Relaxed structures from a DFT study of the In vacancy at the In core of the 90° Shockley partial in InP (F-43m)

They can include metastable forms and reference structures, such as a clean host or a free molecule. Learned potentials proposed many of the starting structures, and made any amorphous part.

The defect in the dipole's cell (In287P288, charge +1), relaxed in r2SCAN:
575
Lattice="20.4103 -20.5032 0.021 22.9027 20.5032 -0.0398 0 0 16.707" pbc="T T T"
In 23.684 -16.663 0.023
P 16.292 -14.097 0.013
P 23.542 -14.105 0.015
In 18.712 -13.24 0.012
In 25.933 -13.226 0.025
P 11.416 -10.686 0.021
P 18.676 -10.677 0.008
P 25.888 -10.671 0.01
In 13.836 -9.796 0.015
In 21.092 -9.825 0.007
In 28.284 -9.815 0.01
P 21.128 -7.263 0.003
P 28.303 -7.259 0.007
P 13.869 -7.218 0.014
In 16.309 -6.384 0.008
In 23.539 -6.402 0.003
In 30.701 -6.416 0.025
In 9.007 -6.329 0.004
P 30.78 -3.851 0.008
P 37.708 -3.918 0
P 16.414 -3.822 0.019
P 23.672 -3.839 -0.005
In 18.866 -2.992 0.006
In 26.079 -2.96 -0.008
P 19.183 -0.442 0.044
In 1.188 0.432 0
In 21.628 0.433 0.002
In 8.701 0.516 0.037
P 36.895 2.933 -0.007
P 22.003 2.977 -0.005
In 10.409 3.92 0.048
In 24.433 3.858 -0.011
P 31.875 6.349 0.037
P 17.371 6.377 -0.003
P 24.573 6.415 -0.006
In 19.77 7.244 -0.009
In 34.305 7.234 -0.008
In 27 7.266 -0.001
P 12.655 9.831 -0.014
P 19.822 9.805 0.001
P 27.058 9.832 -0.008
In 15.051 10.65 0.032
In 22.219 10.678 -0.011
In 29.482 10.697 0.005
P 22.191 13.241 -0.017
P 29.487 13.272 -0.02
In 17.403 14.038 -0.004
In 24.597 14.099 -0.025
In 19.659 17.499 -0.031
P 3.632 -0.441 0.059
In 31.854 3.769 0.11
P 15.015 13.197 0.089
In 33.187 -3.078 0.289
P 33.94 -0.607 0.9
P 36.015 -0.623 1.741
P 30.028 -0.493 2.002
P 15.328 -0.371 2.021
In 25.314 0.442 1.991
In 40.901 0.448 2.039
P 11.423 2.771 2.044
In 23.257 17.512 2.045
P 22.913 20.063 2.045
P 17.662 -17.509 2.089
In 20.077 -16.652 2.096
P 19.933 -14.098 2.095
P 27.136 -14.107 2.095
In 15.033 -13.276 2.1
In 22.339 -13.246 2.096
P 15.035 -10.695 2.099
P 22.293 -10.688 2.091
P 29.459 -10.679 2.093
In 31.861 -9.877 2.09
In 10.208 -9.791 2.11
In 17.46 -9.826 2.097
In 24.693 -9.828 2.094
P 17.503 -7.256 2.1
P 24.719 -7.271 2.086
P 31.846 -7.341 2.094
P 10.223 -7.205 2.099
In 19.932 -6.409 2.092
In 27.116 -6.418 2.088
In 12.637 -6.276 2.075
P 27.215 -3.86 2.074
P 5.266 -3.821 2.09
P 20.062 -3.847 2.093
P 12.649 -3.685 2.05
In 36.521 -3.135 2.102
In 7.702 -2.965 2.091
In 22.489 -2.978 2.077
In 29.612 -3.035 2.092
In 15.139 -2.936 2.073
P 7.46 -0.402 2.095
P 22.857 -0.431 2.057
In 4.936 0.434 2.084
In 17.868 0.431 2.065
P 4.492 2.97 2.08
P 18.366 2.959 2.072
P 25.662 2.986 2.059
In 35.55 3.709 2.079
In 6.88 3.839 2.068
In 20.791 3.83 2.069
In 28.128 3.815 2.069
In 13.618 3.953 2.054
P 35.509 6.306 2.068
P 20.953 6.389 2.081
P 28.22 6.383 2.079
P 13.818 6.483 2.075
In 30.66 7.223 2.128
In 9.104 7.28 2.062
In 16.22 7.261 2.087
In 23.362 7.265 2.078
P 16.243 9.809 2.112
P 23.423 9.828 2.079
P 30.696 9.805 2.093
In 18.633 10.664 2.09
In 25.837 10.689 2.076
P 18.596 13.218 2.092
P 25.825 13.254 2.065
In 20.984 14.089 2.073
In 28.245 14.116 2.066
P 20.866 16.647 2.056
In 34.229 -6.526 2.224
P 33.028 2.88 2.248
P 34.169 -3.988 2.413
In 32.338 0.414 2.643
In 28.796 0.425 4.033
In 37.114 0.427 3.992
In 10.43 3.931 4.028
P 3.682 -0.444 4.138
P 19.124 -0.417 4.142
P 26.401 -0.439 4.12
P 39.605 -0.433 4.055
P 11.469 -0.226 4.088
In 1.24 0.433 4.14
In 21.612 0.431 4.13
In 8.643 0.536 4.146
In 14.183 0.553 4.112
P 14.803 3.046 4.135
P 22.001 2.973 4.144
P 36.868 2.968 4.146
In 24.436 3.841 4.142
In 39.314 3.832 4.128
P 24.481 16.655 4.136
In 19.661 17.529 4.131
P 21.289 -17.523 4.177
In 23.691 -16.667 4.178
P 16.288 -14.112 4.18
P 23.537 -14.114 4.181
In 18.709 -13.251 4.179
In 25.931 -13.26 4.174
P 11.416 -10.698 4.192
P 18.679 -10.69 4.177
P 25.867 -10.708 4.179
In 28.257 -9.863 4.178
In 13.828 -9.781 4.177
In 21.094 -9.836 4.177
P 21.134 -7.276 4.172
P 28.248 -7.322 4.179
P 13.849 -7.194 4.163
In 30.659 -6.581 4.189
In 16.291 -6.354 4.175
In 23.54 -6.409 4.171
In 9.005 -6.33 4.194
P 30.635 -4.059 4.166
P 23.667 -3.851 4.161
P 37.721 -3.893 4.201
P 16.372 -3.78 4.171
P 8.99 -3.743 4.194
In 3.989 -2.998 4.173
In 18.84 -2.97 4.163
In 26.072 -2.988 4.158
In 11.44 -2.809 4.184
P 29.332 2.943 4.179
P 8.057 3.028 4.181
In 17.229 3.837 4.166
P 31.869 6.34 4.24
P 17.374 6.395 4.181
P 24.575 6.403 4.157
P 10.285 6.47 4.163
In 19.775 7.249 4.172
In 34.305 7.218 4.162
In 12.659 7.325 4.164
In 27.001 7.259 4.162
P 19.823 9.807 4.175
P 27.056 9.827 4.162
P 12.646 9.859 4.177
In 15.058 10.631 4.209
In 22.22 10.678 4.168
In 29.48 10.693 4.174
P 22.19 13.239 4.16
P 29.483 13.271 4.158
In 17.406 14.054 4.185
In 24.595 14.095 4.152
In 31.836 3.762 4.33
P 15.036 13.17 4.264
In 32.921 -3.114 4.491
P 32.235 -0.626 5.128
P 30.151 -0.624 5.946
P 36.14 -0.496 6.136
In 40.875 0.434 6.141
P 17.517 -7.25 6.244
P 20.07 -3.843 6.233
In 29.573 -3.119 6.239
In 22.495 -2.977 6.243
P 7.316 -0.409 6.186
P 22.842 -0.43 6.207
In 4.85 0.431 6.216
In 17.919 0.446 6.241
In 25.272 0.454 6.22
P 4.461 2.972 6.248
P 18.418 2.975 6.241
P 25.638 2.996 6.238
In 20.835 3.836 6.238
In 28.089 3.842 6.236
In 9.082 7.291 6.239
In 23.38 7.263 6.248
P 25.812 13.243 6.243
In 20.989 14.104 6.245
In 28.228 14.096 6.244
P 20.864 16.664 6.223
In 23.258 17.525 6.221
P 22.925 20.078 6.175
P 17.638 -17.519 6.257
In 20.06 -16.666 6.26
P 19.922 -14.109 6.268
P 27.117 -14.094 6.27
In 22.33 -13.256 6.266
In 15.079 -13.236 6.269
P 15.054 -10.668 6.256
P 22.284 -10.696 6.268
P 29.456 -10.668 6.271
In 31.856 -9.855 6.293
In 10.211 -9.807 6.284
In 17.478 -9.814 6.261
In 24.683 -9.834 6.262
P 24.705 -7.279 6.263
P 31.847 -7.317 6.302
P 10.222 -7.222 6.282
In 19.942 -6.402 6.252
In 27.103 -6.441 6.266
In 12.649 -6.317 6.263
P 27.178 -3.888 6.261
P 5.226 -3.842 6.271
P 12.683 -3.721 6.263
In 7.644 -2.969 6.263
In 36.519 -3.044 6.275
In 15.172 -2.892 6.275
P 15.389 -0.324 6.263
P 11.433 3.119 6.278
In 35.648 3.833 6.278
In 6.839 3.858 6.255
In 13.829 3.951 6.287
P 20.973 6.398 6.254
P 28.207 6.401 6.257
P 35.56 6.393 6.253
P 13.829 6.486 6.257
In 30.645 7.242 6.305
In 16.234 7.279 6.278
P 16.247 9.824 6.3
P 23.426 9.826 6.254
P 30.689 9.815 6.269
In 18.643 10.665 6.265
In 25.839 10.678 6.251
P 18.608 13.216 6.265
In 34.242 -6.515 6.367
In 11.406 0.605 6.435
P 33.218 2.938 6.429
P 34.197 -3.971 6.484
In 33.849 0.463 6.816
P 26.571 -0.422 8.245
In 29.074 0.436 8.187
In 37.391 0.401 8.169
P 21.266 -17.527 8.348
In 25.915 -13.215 8.342
P 25.882 -10.662 8.35
P 21.128 -7.26 8.348
P 13.885 -7.246 8.321
In 16.318 -6.389 8.333
In 23.538 -6.397 8.35
P 16.443 -3.826 8.305
P 23.669 -3.832 8.338
In 11.293 -3.025 8.327
In 18.891 -2.979 8.326
In 26.076 -2.956 8.339
P 3.687 -0.423 8.342
P 19.247 -0.435 8.26
P 39.793 -0.444 8.279
In 1.223 0.427 8.318
In 21.673 0.44 8.29
P 36.899 2.932 8.345
P 22.026 2.985 8.327
P 29.36 2.974 8.306
In 39.321 3.844 8.323
In 24.449 3.858 8.33
P 24.576 6.413 8.342
P 10.255 6.495 8.342
In 34.303 7.227 8.347
In 19.828 7.295 8.349
In 27 7.254 8.349
P 12.651 9.833 8.35
P 27.042 9.815 8.346
In 22.24 10.702 8.343
P 29.435 13.224 8.341
P 22.197 13.261 8.337
In 17.406 14.042 8.35
In 24.602 14.11 8.333
P 24.483 16.67 8.316
In 19.665 17.502 8.32
In 23.662 -16.665 8.35
P 16.295 -14.101 8.361
P 23.533 -14.106 8.354
In 18.716 -13.243 8.36
P 11.416 -10.694 8.378
P 18.678 -10.679 8.354
In 13.841 -9.819 8.35
In 21.093 -9.825 8.355
In 28.277 -9.802 8.35
P 28.3 -7.249 8.357
In 8.947 -6.415 8.371
In 30.701 -6.413 8.377
P 8.857 -3.857 8.374
P 37.713 -3.913 8.353
P 30.78 -3.847 8.363
In 3.991 -2.98 8.365
P 10.49 -0.559 8.417
In 8.149 0.452 8.436
P 7.956 3.006 8.369
P 15.002 3.124 8.357
In 17.373 3.921 8.353
In 10.299 3.965 8.375
P 31.872 6.345 8.39
P 17.437 6.461 8.361
In 12.657 7.298 8.351
P 19.844 9.845 8.357
In 15.049 10.655 8.389
In 29.464 10.66 8.36
P 15.016 13.201 8.444
In 14.458 0.625 8.5
In 31.85 3.766 8.462
In 33.189 -3.077 8.643
P 33.942 -0.606 9.256
In 12.052 0.64 9.977
P 36.019 -0.62 10.094
P 12.773 -3.783 10.32
In 25.316 0.446 10.338
P 17.665 -17.509 10.442
In 20.08 -16.653 10.447
P 19.934 -14.098 10.447
P 27.087 -14.051 10.436
In 22.341 -13.246 10.448
P 15.04 -10.702 10.445
P 22.291 -10.686 10.443
P 29.445 -10.642 10.443
In 31.856 -9.866 10.449
In 17.464 -9.827 10.444
In 24.69 -9.823 10.442
P 17.507 -7.255 10.436
P 24.713 -7.264 10.438
P 31.846 -7.332 10.449
In 12.679 -6.357 10.398
In 19.934 -6.401 10.437
In 27.111 -6.411 10.441
P 27.207 -3.852 10.428
P 20.068 -3.835 10.429
In 22.495 -2.967 10.424
In 29.606 -3.031 10.445
In 15.276 -2.937 10.4
P 30.015 -0.488 10.356
P 15.861 -0.436 10.381
P 22.858 -0.418 10.39
In 18.235 0.432 10.416
In 40.928 0.448 10.386
P 4.401 2.97 10.432
P 18.491 2.986 10.434
P 25.664 2.991 10.413
P 11.439 3.082 10.436
In 35.552 3.706 10.432
In 28.129 3.816 10.424
In 6.75 3.909 10.421
In 20.882 3.859 10.432
In 13.802 3.979 10.417
P 35.511 6.303 10.423
P 20.995 6.415 10.437
P 28.222 6.383 10.434
P 13.845 6.507 10.445
In 9.053 7.328 10.413
In 16.25 7.291 10.449
In 23.395 7.281 10.436
P 23.434 9.841 10.435
P 30.698 9.802 10.449
In 18.645 10.68 10.447
In 25.845 10.693 10.434
P 18.602 13.233 10.448
P 25.817 13.255 10.425
In 20.99 14.1 10.43
In 28.233 14.112 10.433
P 20.869 16.658 10.412
In 23.259 17.523 10.406
P 22.953 20.079 10.388
In 15.038 -13.282 10.451
In 10.211 -9.796 10.471
P 10.233 -7.21 10.456
P 5.238 -3.829 10.463
In 36.524 -3.132 10.456
In 7.659 -2.94 10.492
In 4.8 0.428 10.5
In 30.662 7.22 10.484
P 16.252 9.833 10.471
In 34.23 -6.521 10.58
P 7.236 -0.4 10.629
P 33.026 2.88 10.602
P 34.171 -3.984 10.767
In 32.331 0.415 10.994
P 12.422 -0.492 12.213
In 37.123 0.429 12.344
P 39.618 -0.427 12.402
In 28.784 0.426 12.393
P 21.265 -17.523 12.546
P 16.29 -14.107 12.537
P 23.525 -14.11 12.544
In 18.713 -13.247 12.535
In 25.912 -13.242 12.547
P 11.42 -10.702 12.55
P 18.678 -10.683 12.533
P 25.858 -10.692 12.537
In 28.249 -9.851 12.54
In 13.839 -9.801 12.531
In 21.094 -9.829 12.532
P 21.126 -7.266 12.528
P 28.243 -7.311 12.533
P 13.87 -7.222 12.515
In 30.655 -6.574 12.543
In 16.309 -6.377 12.529
In 23.535 -6.403 12.528
In 9.038 -6.263 12.542
P 30.632 -4.053 12.518
P 16.426 -3.81 12.527
P 23.656 -3.842 12.519
P 9.08 -3.654 12.543
In 3.977 -2.987 12.547
In 18.883 -2.969 12.523
In 26.064 -2.982 12.516
In 11.647 -2.934 12.458
P 26.383 -0.43 12.484
In 1.217 0.433 12.536
In 14.774 0.406 12.506
In 21.713 0.436 12.527
P 29.328 2.944 12.537
P 14.919 2.982 12.476
P 22.04 2.985 12.527
P 36.873 2.97 12.5
P 7.89 3.085 12.502
In 17.298 3.848 12.508
In 39.32 3.836 12.484
In 24.464 3.853 12.512
In 10.243 3.997 12.507
P 17.405 6.404 12.531
P 24.594 6.416 12.52
P 10.253 6.527 12.49
In 34.306 7.215 12.518
In 12.65 7.328 12.524
In 19.799 7.26 12.523
In 27.016 7.273 12.52
P 19.832 9.816 12.53
P 27.073 9.843 12.518
P 12.643 9.862 12.53
In 22.228 10.685 12.524
In 29.498 10.718 12.528
P 22.191 13.244 12.518
P 29.516 13.301 12.511
In 17.406 14.057 12.542
In 24.595 14.099 12.513
P 24.473 16.657 12.499
In 19.661 17.533 12.488
In 23.663 -16.664 12.56
P 37.722 -3.889 12.557
P 3.644 -0.436 12.595
P 19.269 -0.427 12.578
P 31.869 6.34 12.598
In 15.055 10.636 12.567
P 15.036 13.174 12.62
In 8.462 0.579 12.705
In 31.834 3.761 12.686
In 32.919 -3.111 12.844
P 32.23 -0.624 13.48
In 10.972 0.599 13.941
P 30.147 -0.624 14.3
P 36.139 -0.495 14.485
In 40.86 0.436 14.506
P 11.395 3.077 14.542
In 13.763 3.906 14.533
P 17.635 -17.516 14.621
In 20.057 -16.66 14.632
P 19.921 -14.103 14.63
P 27.108 -14.065 14.642
In 22.331 -13.252 14.635
In 15.079 -13.229 14.629
P 15.052 -10.66 14.627
P 22.282 -10.693 14.626
P 29.455 -10.66 14.627
In 10.213 -9.79 14.635
In 17.477 -9.811 14.623
In 24.683 -9.835 14.63
In 31.854 -9.849 14.645
P 24.702 -7.278 14.621
P 10.239 -7.202 14.623
P 17.512 -7.247 14.621
In 19.938 -6.401 14.619
In 27.101 -6.442 14.627
In 12.678 -6.339 14.622
P 27.174 -3.887 14.616
P 5.262 -3.828 14.617
P 12.756 -3.766 14.623
P 20.066 -3.84 14.619
In 29.57 -3.119 14.594
In 22.494 -2.977 14.616
In 36.518 -3.042 14.629
In 7.677 -2.906 14.624
In 15.227 -2.936 14.628
P 22.851 -0.429 14.635
In 25.279 0.456 14.607
P 4.447 2.975 14.626
P 18.416 2.97 14.617
P 25.645 2.999 14.613
In 20.831 3.838 14.61
In 28.094 3.847 14.6
In 35.649 3.835 14.631
In 6.814 3.891 14.629
P 20.973 6.397 14.613
P 28.212 6.408 14.617
P 35.562 6.394 14.607
P 13.828 6.452 14.587
In 9.081 7.298 14.606
In 16.223 7.262 14.617
In 23.38 7.266 14.607
P 23.432 9.828 14.61
P 30.696 9.827 14.624
In 18.638 10.656 14.619
In 25.845 10.686 14.606
P 18.604 13.208 14.62
P 25.827 13.25 14.597
In 20.984 14.098 14.602
In 28.245 14.114 14.595
P 20.857 16.658 14.58
In 23.248 17.523 14.583
P 22.899 20.075 14.559
P 31.846 -7.311 14.653
In 34.241 -6.511 14.722
In 4.829 0.43 14.7
In 18.025 0.432 14.667
In 30.649 7.253 14.662
P 16.244 9.809 14.652
P 34.195 -3.968 14.837
P 7.257 -0.388 14.776
P 15.547 -0.39 14.77
P 33.22 2.939 14.782
In 33.848 0.464 15.166
P 11.347 -0.233 16.377
In 29.085 0.436 16.546
In 37.38 0.402 16.524
In 11.415 -2.794 16.626
P 26.586 -0.428 16.615
P 39.777 -0.448 16.637
P 21.28 -17.519 16.718
P 8.982 -3.749 16.695
In 4 -2.987 16.706
In 13.996 0.564 16.68
P 8.042 3.008 16.68
P 14.777 3.027 16.683
P 29.367 2.974 16.664
In 17.207 3.816 16.688
In 39.315 3.847 16.682
P 10.281 6.464 16.676
In 12.663 7.297 16.68
P 24.487 16.66 16.665
